Computed values

crystal & space group & case & method & remark & result & observed \\
\hline
PdAl3 & Pnma & (100) surface, 10.1 Å film & hybrid DFT (HSE06) & doubtful: the cells may differ in a second way, such as a distortion that only some of them made, so their differences needn't come from the stated change & electronic density of states near the Fermi level (within about 0.2 eV) 0.287 states/eV per atom & - \\
Fe4PtPd3 & Pmma & - & DFT (r2SCAN) & - & a 8.773 Å; unit-cell parameter b 5.434 Å; cell length c 4.618 Å & - \\
Zr2Pt9Sn & P4/mmm & Co substituting for Pt (site 2 of 4), 1 in 18 & DFT (PBEsol) & - & electronic density of states near the Fermi level (within about 0.4 eV) 0.357 states/eV per atom; DOS spin polarization near EF -18.68 %; net spin magnetic moment per cell 0.745 Bohr magnetons; maximum local spin moment 0.714 Bohr magnetons & - \\
Ca3Pd7Ag2 & C2/m & neutral silver interstitial (Ag_i), 36 atoms per supercell & rev-vdW-DF2 & - & electronic density of states near the Fermi level (within about 0.4 eV) 0.450 states/eV per atom & - \\
cubic perovskite SrFeO3 & Pm-3m & zinc dopant on an iron site (Zn_Fe), 1 out of 8 & r²SCAN+rVV10 & doubtful & substitution energy E_sub 1.54 eV & - \\
Ba2BiTaO6 & R-3 & - & hybrid DFT (HSE06) & - & a 6.081 Å; cell length c 14.70 Å & - \\
TiTaSi4 & F222 & neutral titanium vacancy defect (Vac_Ti), 36 atoms per supercell & DFT (PBEsol) & - & electronic density of states near the Fermi level (within about 0.4 eV) 0.307 states/eV per atom & - \\
CrPt3(0001) & P6_3/mmc & 4.5 Å thick layer & DFT (r2SCAN) & - & workfunction 5.15 eV & - \\
Mg2GeO4 & Imma & - & hybrid DFT (HSE06) & - & theoretical largest gap near EF 4.979 eV; theoretical electronic gap between occupied and empty levels 4.979 eV & Mg2GeO4 (spinel, Fd-3m): optical gap = 5.1 eV (film, spectroscopic ellipsometry) \\
wurtzite CdSe & - & zinc dopant on a cadmium site (Zn_Cd), with 12.5% zinc & hybrid DFT (HSE06) & - & a 4.306 Å; cell length c 7.030 Å; avg. dopant–NN distance (4 neighbors) 2.509 Å; per-atom volume change ΔV/V0 -2.716 % & - \\
BiSbSeTe2 & Cm & nanosheet, 2 layers thick & r²SCAN+D3(BJ) & doubtful & electron affinity χ 5.08 eV & - \\
Rb2WF4Cl2(010) & C2/m & 12.3 Å thick layer & DFT (PBEsol) & - & γ_surf 0.28 J/m² & - \\
Au2Cu8Ge(110) & C2/m & 9.6 Å thick layer & MACE-MPA-0 (machine-learned potential) & - & γ_surf 1.08 J/m² & - \\
Sc2AsS & R-3m & (11-20) surface, 9.3 Å film & DFT (r2SCAN) & - & workfunction 3.34 eV & - \\
ordered AlP0.5As0.5(110) & I-42d & 5.9 Å thick layer & hybrid DFT (HSE06) & - & VBM depth below vacuum 5.92 eV & - \\
YNb2Fe2 & I4/mmm & neutral niobium antisite on the iron site (Nb_Fe), 25-atom host supercell, chemical potentials taken from the elemental phases & r²SCAN+rVV10 & - & ΔEf 1.36 eV & - \\
ScHfP2(10-10) & R-3m & 5.3 Å thick layer & DFT (r2SCAN) & - & γ_surf 2.10 J/m² & - \\
Ag2AsSe3 & Imm2 & - & DFT-LDA & doubtful: it includes the strain energy of another functional's geometry & E_f 0.01 eV atom⁻¹ & - \\
Sr2Bi2O5 & P2_1/c & neutral bismuth vacancy defect (Vac_Bi), 36 atoms per supercell & WC & - & net spin magnetic moment per cell 1 Bohr magnetons; maximum local spin moment 0.760 Bohr magnetons & - \\
Mg3YCu8 & P1 & neutral copper vacancy defect (Vac_Cu) (site 3 of 4), 36-atom host supercell, chemical potentials taken from the elemental phases & DFT (PBEsol) & - & ΔEf 1.27 eV & - \\
Cs4PdPtTe4 & C2/m & - & DFT (r2SCAN) & - & mass per unit volume 5.727 g/cm^3; average nearest-neighbor distance 3.134 Å; a 12.03 Å; unit-cell parameter b 8.447 Å; cell length c 8.145 Å; lattice angle β of the conventional cell 109.7 deg & - \\
CdHgSSe & P3m1 & Te substituting for S (next to 4 Cd), 1 in 9 & r²SCAN+rVV10 & - & substitution energy E_sub 0.71 eV & - \\
Cs2NbSeCl5 & I4mm & Br substituting for Se, 1 in 4 & DFT (r2SCAN) & - & substitution energy E_sub -0.80 eV & - \\
Ru2B3 & P6_3/mmc & - & DFT (r2SCAN) & - & a 2.910 Å; cell length c 12.78 Å & a = 2.905, c = 12.81 Å (hexagonal) \\
TiV2Mn & Immm & - & DFT (PBEsol) & - & E_f -0.17 eV atom⁻¹ & - \\
Rh4Pd(001) & Immm & 20.2 Å thick layer & DFT (PBEsol) & - & electronic density of states near the Fermi level (within about 0.2 eV) 1.669 states/eV per atom & - \\
Tl3AgH4 & Imm2 & - & LAK & - & median of the energy distribution of optical transitions 3.412 eV & - \\
Sr6Sn2O & P2_1/c & neutral oxygen vacancy defect (Vac_O), 36 atoms per supercell & DFT (r2SCAN) & - & net spin magnetic moment per cell 0.000 Bohr magnetons; maximum local spin moment 0.000 Bohr magnetons & - \\
Pb3Cd5S6Te2 & Cm & neutral cadmium vacancy defect (Vac_Cd) (site 4 of 5), 32-atom host supercell, chemical potentials taken from the elemental phases & DFT (PBEsol) & - & ΔEf 1.42 eV & - \\
TaMo & - & (001)-oriented film, ~11 Å thick ({110} of the parent cubic lattice), outermost Ta replaced by W & DFT (PBEsol) & - & average nearest-neighbor distance 2.698 Å; geometric thickness (center to center of the outermost atoms) 8.951 Å; nearest-neighbour separation between a substitutional atom and the host film 2.739 Å & - \\
SrMgZnGe2 & I-4m2 & - & DFT (r2SCAN) & - & mean atomic volume 21.7 A^3/atom & - \\
SnGaF5 & C2/c & - & SevenNet-0 (machine-learned potential) & - & E_f -2.44 eV atom⁻¹ & - \\